{"formula": "orthorhombic O5Ta2(010) surface", "sg": "Cmmm, no. 65", "case": "thickness t = 6.5 Å", "xc": "GGA-PBEsol", "EA [eV]": 3.77, "experimental value": "O5Ta2 (phase not stated): electron affinity 3.3 eV"}
{"formula": "GaAlInP3", "sg": "P3m1", "case": "(11-20) surface, 5.9 Å film", "xc": "HSE", "EA [eV]": 4.70}
{"formula": "CuPt-ordered Ga0.5Al0.5As(11-20) surface", "sg": "R3m, no. 160", "case": "thickness t = 4.0 Å", "xc": "GGA-PBEsol", "EA [eV]": 3.78}
{"formula": "orthorhombic Li2NaO2Rb(100) surface", "sg": "Pmn21, no. 31", "case": "thickness t = 3.4 Å", "xc": "GGA-PBE", "EA [eV]": 1.33}
{"formula": "orthorhombic AlGaIn3P5(010) surface", "sg": "Imm2, no. 44", "case": "thickness t = 6.0 Å", "xc": "GGA-PBEsol", "EA [eV]": 4.95}
{"formula": "antifluorite K2S(111) surface", "case": "thickness t = 4.2 Å", "xc": "LDA", "EA [eV]": 1.43}
{"formula": "tetragonal F2Sn(001) surface", "sg": "P41212, no. 92", "case": "thickness t = 10.7 Å", "xc": "PBE0@PBE", "EA [eV]": 1.72}
{"formula": "orthorhombic Ge2Si(100) surface", "sg": "Pmn21, no. 31", "case": "hydrogen-terminated film, 4.0 Å thick", "xc": "PW91", "EA [eV]": 2.89}